Calculated properties

* CV₂ (No. 164), Br-for-C substitution (Br_C), 1/9 substitution: vdW-DF N(E) within ~0.4 eV of E_F 0.715 states/eV per atom
* Fe₃GaSi₂ (No. 191), Co-for-Fe substitution (CoFe), doped with 5.56% cobalt: r²SCAN N(E) within ~0.4 eV of E_F 0.472 states/eV per atom, spin polarization around the Fermi energy -34.29 %, total spin magnetic moment of the cell 27.1 μB, maximum site-projected spin moment 1.832 μB
* HfSiW (No. 62), Ni-for-Si substitution (NiSi), 1/8 substitution: LDA N(E) within ~0.4 eV of E_F 0.401 states/eV per atom
* Ge₄Sn (No. 12), neutral missing Ge atom (VGe) (site 3 of 4), 30-atom simulation cell: PBEsol (remark: doubtful: it relaxed to a cell whose proportions differ from the given one's by over 8%) N(E) within ~0.4 eV of E_F 0.256 states/eV per atom
* tetragonal monostrontium ruthenate (No. 140), Hf-for-Sr substitution (HfSr), 1/8 substitution: HSE06 N(E) within ~0.4 eV of E_F 0.088 states/eV per atom, spin polarization around the Fermi energy -99.96 %, total spin magnetic moment of the cell 14 μB, maximum site-projected spin moment 1.144 μB
* A15 AuV₃, Y-for-Au substitution (Y_Au), 1/8 substitution: LDA N(E) within ~0.4 eV of E_F 1.402 states/eV per atom
* In₂PdY₆ (No. 189), neutral interstitial In (Inᵢ), 27-atom simulation cell: r²SCAN N(E) within ~0.4 eV of E_F 0.949 states/eV per atom
* B2 TiRu (Pm-3m), Mg substituting for Ru, 1 in 16: LDA N(E) within ~0.4 eV of E_F 0.382 states/eV per atom